DFT results

Q: What does HSEsol+SOC give for HfPd₂In [P4/mmm, no. 123] ((001) plane strained biaxially by +0.8%)?
A: The DOS near EF (about ±0.2 eV) is 0.352 states/eV per atom, the avg. Fermi velocity vF is 5.278 10⁵ m/s, the strain energy is 1.572 meV atom⁻¹ and the half-trace of the in-plane stress tensor (compression negative) is 1.685 GPa.

Q: What does r2SCAN meta-GGA give for Rb₂AuNiF₆ [Fm3̄m, no. 225] (lattice fixed to that of Rb₂AgNiF₆)?
A: The DOS near EF (about ±0.2 eV) is 0.159 states/eV per atom, the spin polarization P close to the Fermi level is 100 % and the maximum local spin moment is 1.479 μB.

Q: What does mBEEF give for TaNi3 [Pmmn] (+1% uniaxial strain along [100])?
A: The DOS near EF (about ±0.2 eV) is 0.597 states/eV per atom.

Task: estimate the DFT-LDA result for CrCo₄Ga₃ [P4/mmm, no. 123] (external pressure of 12 GPa).
Answer: DOS near EF (about ±0.2 eV) 0.743 states/eV per atom, spin polarization P close to the Fermi level 51.44 %, maximum local spin moment 1.353 μB, E_MCA (positive: easy axis, negative: easy plane) 0.036 meV atom⁻¹, magnetocrystalline anisotropy constant K (K > 0 for an easy axis) 0.543 MJ/m³ and orbital moment of the most magnetic element 0.005 μB

Q: What does WC give for Ti2WAl2 [P4/mbm]?
A: The DOS near EF (about ±0.2 eV) is 0.748 states/eV per atom.

Task: estimate the r2SCAN meta-GGA result for Fe₂IrB₃ [R32, no. 155].
Answer: DOS near EF (about ±0.2 eV) 0.436 states/eV per atom, G_VRH 158.7 GPa, isotropic Young's modulus in the Voigt–Reuss–Hill (VRH) scheme 406.8 GPa, single-crystal elastic constant C11 446.4 GPa, single-crystal elastic constant C12 230.6 GPa and single-crystal elastic constant C13 194.1 GPa

Task: estimate the optPBE-vdW result for Ru₂Cu₇ [Immm, no. 71].
Answer: DOS near EF (about ±0.2 eV) 0.401 states/eV per atom

Q: What does SG4 give for Ti₂Ta₃V₃ [Immm, no. 71]?
A: The DOS near EF (about ±0.2 eV) is 1.580 states/eV per atom.

Task: estimate the optB86b-vdW result for Ti₂Ni₄ZnAl [P3̄m1, no. 164].
Answer: DOS near EF (about ±0.2 eV) 0.814 states/eV per atom

Q: What does OFR2 give for RhSbTe [Pmn2₁, no. 31]?
A: The DOS near EF (about ±0.2 eV) is 0.160 states/eV per atom.

Q: What does AM05 give for Co7Al [Fm-3m] (+0.75% biaxial strain in the (001) plane)?
A: The DOS near EF (about ±0.2 eV) is 1.448 states/eV per atom, the spin polarization P close to the Fermi level is -49.15 %, the maximum local spin moment is 1.347 μB, the strain energy is 0.892 meV atom⁻¹ and the half-trace of the in-plane stress tensor (compression negative) is 1.778 GPa.

Task: estimate the r2SCAN meta-GGA result for Co2PtTiSi2 [P-4m2] (on the lattice of Co2PtNiSi2).
Answer: DOS near EF (about ±0.2 eV) 0.807 states/eV per atom

Q: What does PBEsol+D3(BJ) give for In₃GaAs₃P [P4/mmm, no. 123] ((001) plane strained biaxially by +1.2%)?
A: The DOS near EF (about ±0.2 eV) is 0.571 states/eV per atom.

Q: What does HSE06 hybrid DFT give for ZrNi₂P₂ [I4/mmm, no. 139]?
A: The DOS near EF (about ±0.2 eV) is 0.186 states/eV per atom.

Q: What does mBEEF give for CeAuGe [P63mc] (-2.4% biaxial strain in the (11-20) plane) (remark: doubtful: the average over energy may be far from the value at the Fermi level itself, and can even change the other way)?
A: The DOS near EF (about ±0.2 eV) is 0.690 states/eV per atom.

Q: What does DFT-LDA give for HfZrTaS₆ [P3m1, no. 156]?
A: The DOS near EF (about ±0.2 eV) is 0.305 states/eV per atom.

Q: What does MS-B86bl give for Rh₃ReAs₄ [Pm, no. 6] ((001) plane strained biaxially by +2%)?
A: The DOS near EF (about ±0.2 eV) is 0.557 states/eV per atom.

Task: estimate the TASK result for Ag₃SeO₃F₃ [R3, no. 146].
Answer: DOS near EF (about ±0.2 eV) 0.815 states/eV per atom

Task: estimate the GGA-PBEsol result for Pb2CrWO6 [Fm-3m] (+1.6% uniaxial strain along [110]).
Answer: DOS near EF (about ±0.2 eV) 0.198 states/eV per atom, spin polarization P close to the Fermi level -93.44 %, maximum local spin moment 2.306 μB, strain energy 1.496 meV atom⁻¹ and applied uniaxial stress (σ > 0 for tension) 2.762 GPa

Q: What does r2SCAN meta-GGA give for LaGa₆Al [P4/mmm, no. 123] ([110] axis strained uniaxially by +3%)?
A: The DOS near EF (about ±0.2 eV) is 0.350 states/eV per atom and the applied uniaxial stress (σ > 0 for tension) is 0.695 GPa.

Task: estimate the BLYP result for La3IrNi2Pb3 [P-62m] (-1.5% biaxial strain in the (0001) plane).
Answer: DOS near EF (about ±0.2 eV) 0.519 states/eV per atom

Q: What does BEEF-vdW give for NiCu₄Al₂ [I4mm, no. 107] (remark: doubtful: the cells may differ in a second way, such as a distortion that only some of them made, so their differences needn't come from the stated change)?
A: The DOS near EF (about ±0.2 eV) is 0.394 states/eV per atom.

Task: estimate the AM05 result for Rh [Fm3̄m, no. 225] ((110) plane strained biaxially by +2%).
Answer: DOS near EF (about ±0.2 eV) 1.358 states/eV per atom, avg. Fermi velocity vF 5.878 10⁵ m/s, strain energy 19.72 meV atom⁻¹ and half-trace of the in-plane stress tensor (compression negative) 11.63 GPa

Q: What does HSE06 hybrid DFT give for CN [P6̄m2, no. 187]?
A: The DOS near EF (about ±0.2 eV) is 0.117 states/eV per atom.